Computed values

formula & system & functional & remark & result \\
\hline
a-InGaZnO (In:Ga:Zn = 2:2:1) & O atom (bonded to 3 In and 1 Zn at 1.98 to 2.24 Å), defect-free, quenched sample 1 & LAK on r2SCAN geometries & such values missed their lab check; a learned potential made the glass; the sign means little, as η is near 1 & C_Q(¹⁷O) -1.53 MHz \\
a free-standing (111) film of 5 cation layers cut from polar orthorhombic (Pca21) Hf0.5Zr0.5O2 & polar axis c, Hf and Zr in alternate planes, with 1 × (NH2⁻ added on the positive face and H⁺ added on the negative face) per 45 Å² cell & r2SCAN+rVV10 & not checked against measurements & relative change in interlayer spacing from the bulk value for cation layers 1 and 2 (layer 1 at the positive face of the polarisation) 0.6 %; relative change in interlayer spacing from the bulk value for cation layers 2 and 3 (layer 1 at the positive face of the polarisation) -0.3 %; relative change in interlayer spacing from the bulk value for cation layers 3 and 4 (layer 1 at the positive face of the polarisation) 0.0 %; relative change in interlayer spacing from the bulk value for cation layers 4 and 5 (layer 1 at the positive face of the polarisation) -0.4 % \\
the reaction AlBrI* → AlI* + Br* on Al-terminated Al3Ti(110) & - & rev-vdW-DF2 & this method missed its lab check; the top lies below the separated reactants or products & activation barrier relative to the adsorbed reactant 0.35 eV \\
aqueous [MnCl2(H2O)4] & octahedral, sextet & B3LYP-D4/C-PCM with no outer waters & - & O-H bond distance (most positive H) 0.971 angstrom; zero-point vibrational energy 254.6 kJ mol⁻¹; CN of Mn 6 \\
α-Ga2O3 & substitutional germanium impurity at the gallium site (GeGa), charge +1, no free-carrier scattering, 1e20 defects/cm³, averaged over directions & PBEsol (partly with r2SCAN force constants) + T-matrix and Boltzmann transport & the same calculation in r2SCAN missed its lab check on dopants that give free carriers; the defect's scattering is probably a little low & κ_L (300 K, defect IFC perturbation only) 15.0 W/m-K \\
InGaZnO4 with an amorphous structure & Zn atom (neighbours O at 1.90, 2.11, 2.12, 2.14 and 2.18 Å; nearest metal Ga at 2.82 Å), defect-free, quenched sample 2 & HSE06 ΔSCF on r2SCAN geometries & not checked against measurements; a learned potential made the glass & Zn 2p core-level binding energy shift relative to the Zn average in the defect-free film 0.00 eV \\
a 4-atom Ag cluster on bare NiAl(110) & lowest flat-lying form & r2SCAN+rVV10 & - & minimum Ag-Ag interatomic distance in the cluster 2.85 angstrom; minimum distance to surface Al atoms 2.59 angstrom; overall charge state of the cluster from Bader charge analysis -0.93 e; net Hirshfeld spin moment of the cluster 0.0 Bohr magnetons; adhesion energy relative to the free cluster frozen in its supported geometry (positive = bound) 7.98 eV \\
Y on free-standing graphene with a 21.8° tilt GB (5-7 defects) & - & RPBE on r2SCAN+rVV10 geometries & the same calculation in r2SCAN+rVV10 missed its lab check & maximum binding energy over all sites, relative to the free atom (positive = bound) 2.07 eV; transition-state energy relative to the isolated atom, for passage through the sheet 4.02 eV; relative energy of the deepest site (zero: adatom on pristine sheet) -1.12 eV; energy relative to an adatom on the pristine sheet at the transition state for passing through 4.97 eV \\
gas-phase ion-pair formation e⁻ + Sb(vinyl)2 → Sb(vinyl)⁺ + C2H3⁻ + e⁻ & - & CCSD(T)//ωB97X-D3(BJ) & not checked against measurements & thermodynamic energy threshold E_thr at 0 K 9.86 eV \\
amorphous HfO2 with 6.7 OH per nm² & reaction O-H* + HfCp(NMe2)3 → O-Hf(C5H5)(NMe2)2* + HNMe2 (HfCp(NMe2)3 = (cyclopentadienyl)tris(dimethylamido)hafnium) at a full inhibitor layer of methanesulfonic acid (bound by MeSO3H + OH* → CH3SO3* + H2O; 4.2 per nm²), less one molecule per cell,, 1.19 nm² cell & HSE06-D3(BJ)//r2SCAN+rVV10 & not checked against measurements; a spectator ligand has slipped on or left its metal; one patch of a glass that a learned potential made; the reference layer relaxed to a lower form & reaction energy from the separated reactants to the adsorbed products 0.55 eV \\
N dopant at the O site of amorphous In-Ga-O with cation ratio In:Ga = 3:1 & at an O site originally bonded to Ga at 1.81 Å, Ga at 1.99 Å, In at 2.10 Å & HISS & a learned potential made the glass; not checked against measurements, and a related check on crystals missed; one site in one model; includes a lasting rearrangement of the glass & O vacancy filling energy relative to ½N2 (q = 0 empty, q = -1 filled, E_F at the CBM, negative if exothermic) 0.02 eV; O vacancy filling energy relative to ½N2 (q = +2 empty, q = -1 filled, E_F at the CBM, negative if exothermic) -0.19 eV \\
aqueous oxidation of the Si-H bond of Si(OSiH3)(SiH3)2-H (a cluster model of silicon's native oxide) by peracetic acid & 3 further explicit waters, etchant at 1 mol/L, multistep oxidation & ωB97M-V/SMD//B3LYP-D4 & this method missed its lab check & ΔE_elec of the reactant complex vs. separated reactants -35.5 kJ mol⁻¹; ΔE_elec of TS1 (Si–O formation, 2 H transfers) vs. separated reactants 10.6 kJ mol⁻¹; E_el(adduct intermediate) − E_el(separated reactants) 3.3 kJ mol⁻¹; electronic energy of the second transition state relative to the separated reactants (H-O forms, Si-H breaks, O-O breaks and H transfer) 45.9 kJ/mol; electronic energy of the post-reactive complex measured from the reactants at infinite separation -488.4 kJ mol⁻¹ \\
gas-phase ion-pair formation e⁻ + AcOtBu → CH3C(O)OC(CH3)2⁺ + CH3⁻ + e⁻ & parent molecule: tert-butyl acetate & PBE0-D3(BJ)//ωB97X-D3(BJ) & not checked against measurements & thermodynamic energy threshold E_thr at 0 K 9.97 eV \\
the gas-phase reaction Al(N(CH3)2)2(iPr-amd) → Al(CH3CH(CH3)NC(CH2)NCH(CH3)CH3)(N(CH3)2) + HN(CH3)2 & iPr-amd: N,N'-diisopropylacetamidinate & r2SCAN+rVV10//PBE0-D3(BJ) & not checked against measurements & Δ_rH(298 K) 234.6 kJ mol⁻¹ \\
amorphous In-Ga-Zn oxide (In:Ga:Zn = 4:2:3) & In atom (bonded to 6 O; 3.71 Å from the defect) at an O vacancy holding one H (charge +1; as H on metal; the missing O was bonded to 2 In and 1 Ga; nearest metals Ga at 1.7 Å, In at 2.2 Å, In at 2.3 Å, Zn at 2.7 Å and Zn at 3.5 Å) & r²SCAN & not checked against measurements; a learned potential made the glass; without the cell's charged background, about 0.2 eV higher per unit of positive charge; with the core hole its sign may differ & In 1s BE shift (initial state only) vs. mean In BE of the defect-free film 0.16 eV; initial-state In 1s core-level shift (CLS) from the same atom's binding energy in the pristine structure 0.10 eV \\
reaction Mo(N(CH3)2)4(NH2)* → Mo(HN(CH3)2)(N(CH3)2)3(NH)* on Mo/N-terminated β-Mo2N(001) & - & harmonic transition-state theory on r2SCAN+rVV10//rev-vdW-DF2 & the same calculation in rev-vdW-DF2 missed its lab check on barriers; may include the slab's own magnetism & log10 of the forward rate constant in s⁻¹ at 200 °C 0.8; log10 of the forward rate constant in s⁻¹ at 300 °C 2.8; log10 of the forward rate constant in s⁻¹ at 400 °C 4.2; decadic logarithm of the backward rate coefficient in s⁻¹ at 300 °C 3.4 \\
a-MoO3 surface (4.1 OH nm⁻²) representing the native oxide of molybdenum & HfCl4 adsorbed on a full inhibitor layer of acetic acid (bound by AcOH + OH* → C2H3O2* + H2O; 4.1 per nm²), 1.46 nm² cell & transition-state theory on ωB97M-V//r2SCAN+rVV10 & not checked against measurements; a structure isn't fully relaxed; one patch of a glass that a learned potential made; the reference layer relaxed to a lower form; with estimated vibrations & k_B T² d ln k_des/dT for molecular desorption at 250 °C 1.29 eV; decadic logarithm of the molecular desorption rate constant in s⁻¹ at 150 °C 2.4; decadic logarithm of the molecular desorption rate constant in s⁻¹ at 250 °C 5.4; decadic logarithm of the molecular desorption rate constant in s⁻¹ at 350 °C 7.3 \\
polar Pca2_1 HfO2(001) slab between the (111) faces of two gold electrodes shorted together & 8 cation planes thick, fcc Au strained to fit the film, abrupt single-domain model, polarization counted from cubic fluorite, planes counted from the interface that the polarization points away from & r2SCAN+rVV10 & not checked against measurements; an electrode reconstructed & cation–anion polar displacement along the film normal in cation plane 2 0.37 angstrom; cation–anion polar displacement along the film normal in cation plane 3 0.29 angstrom; cation–anion polar displacement along the film normal in cation plane 4 0.30 angstrom; cation–anion polar displacement along the film normal in cation plane 5 0.30 angstrom; cation–anion polar displacement along the film normal in cation plane 6 0.31 angstrom; cation–anion polar displacement along the film normal in cation plane 7 0.34 angstrom \\
the reaction AlH(CH3)2* + RuF5* → AlH(CH3)2F* + RuF4* on Al-terminated RuAl(100) & - & rev-vdW-DF2 & - & ruthenium-fluorine distance in the activated complex (bond being broken) 2.76 angstrom; Al-F separation at the saddle point for the nascent bond 4.10 angstrom; ν_imag of the transition state (magnitude, slab frozen) 192 1/cm; Q_ads^TS (Bader, net) -3.61 e; zero-point energy correction to the forward activation energy -0.03 eV \\
gaseous OsOCl2⁻ & doublet, anion of: dichlorooxoosmium & PBE0-D3(BJ)//ωB97X-D3(BJ) & - & ΔE_el(doublet → quartet) 0.32 eV \\
gaseous InFCl & name: chlorofluoroindium & ωB97M-V without VV10//ωB97X-D3(BJ) & - & μ 2.96 D \\
layer of adsorbed cyclopentadienyl (Cp) on the Si-terminated (111) surface of CoSi2 & 1.12 nm² cell & r2SCAN+rVV10//rev-vdW-DF2 & not checked against measurements; lies above a mixture of thinner and denser layers in rev-vdW-DF2; the thin slab's top layer has slid & mean reaction energy per adsorbate for forming the adlayer from CH4(g) and H2(g), at 4.5 nm⁻² 6.52 eV \\
4H-SiC & substitutional titanium impurity at the silicon site next to a carbon-site vacancy (TiSi–VC), on the hexagonal site of C and the quasi-cubic site of Si, net spin 1 μB at charge +1 and 0 μB at charge 0 & HSE06 & the spin is unsure & offset ΔQ of the potential energy curve minima for charge states +1 and 0 1.30 amu^½ Å; ΔR_max between charge states +1 and 0 0.11 angstrom \\
dried amorphous SiO2, with strained, exposed Si and 1.4 free OH per nm² & intact adsorbed HfBr4, coverage 0.69 per nm² & r2SCAN on r2SCAN+rVV10 geometries & one small patch, and a learned potential made the glass; the surface is metastable, as it has a lower form; at best metastable, as a reacted form is lower & ΔE_vac relative to the adsorbate-free surface 0.21 eV \\